DFT results

[PBEsol ΔSCF on r2SCAN geometries] monoclinic ZrO2 (P21/c), Ca on Zr's site next to N on O's site, charge +3, on the O site with 3 Zr at 2.05 to 2.16 Å, atom: Ca with 6 O at 2.15 to 2.35 Å, part of the defect (remark: such values missed their lab check, which had only other elements): Ca 2p binding energy minus that of calcium substituting for zirconium in charge state -2 = 1.28 eV
[PBEsol ΔSCF on r2SCAN geometries] corundum (alumina), Ca_Al–H_i, charge 0, atom: Ca with 6 O at 2.07 to 2.37 Å, part of the defect (remark: such values missed their lab check, which had only other elements): Ca 2p binding energy minus that of calcium substituting for aluminum in charge state -1 = 0.67 eV
[PBEsol ΔSCF on r2SCAN geometries] wurtzite GaN (P63mc), Ca on Ga's site next to Si on Ga's site, charge 0, atom: Ca with 4 N at 2.21 to 2.26 Å, part of the defect (remark: such values missed their lab check, which had only other elements): Ca 2p binding energy minus that of calcium substituting for gallium in charge state -1 = 0.54 eV
[HSE06 ΔSCF on r2SCAN geometries] w-aluminum nitride, Ca_Al–V_N, charge +2, atom: Ca with 4 N at 2.21 to 2.86 Å, part of the defect (remark: such values missed their lab check, which had only other elements): Ca 2p binding energy minus that of calcium substituting for aluminum in charge state -1 = 2.91 eV
[HSE06 ΔSCF on r2SCAN geometries] monoclinic gallium oxide, Ca_Ga–Ti_Ga, charge 0, on the Ga site with 6 O at 1.94 to 2.07 Å, atom: Ca with 6 O at 2.15 to 2.35 Å, part of the defect (remark: such values missed their lab check, which had only other elements): Ca 2p binding energy minus that of calcium substituting for gallium in charge state -1 = 0.59 eV